Computed values

Calculations on monoclinic AlSc2GaB2N6 (space group Cm, no. 8) with PET-OMAD-S (machine-learned potential) yield a V/N of 10.2 Å^3/atom.